{"formula": "BiFe(SeO3)3", "sg": "P212121", "xc": "r²SCAN+U", "NN Se–O separation [angstrom]": 1.69, "NN Fe–O separation [angstrom]": 1.98, "NN Bi–O separation [angstrom]": 2.21}
{"formula": "Hf3NbZn12", "sg": "P4/mmm", "xc": "r2SCAN meta-GGA", "L*": 72, "color coordinate a*": 5, "CIELAB b*": 2, "chroma (C*_ab)": 5}